At the r2SCAN level, ZrSiO in No. 129 shows a density of 5.66 g/cm³, an energy above competing phases of 260 meV/atom, a cohesive energy of 6.34 eV/atom and a states at Fermi level of 0.18 per eV per atom.
According to r2SCAN, SiC₃ in No. 62 has a density of 1.62 g/cm³ and a cohesive energy of 6.27 eV/atom.